Crystal & Space group & Case & Method & N(E) within ~0.4 eV of E_F [states/eV per atom] \\
\hline
RhScAs & P31m & - & mBEEF & 0.589 \\
Cu4Ti3Si2 & P-62m & Ti_Cu⁰ (9-fold site), 27-atom simulation cell & vdW-DF2 & 0.709 \\
Ba2Sr6Au & Fm-3m & neutral Ba interstitial, 36-atom cell & r²SCAN+D4 & 1.137 \\
Sr2Au3Zn4Al & C222 & Li substituting for Zn (site 2 of 3), 1 in 12 & DFT (PBEsol) & 0.433 \\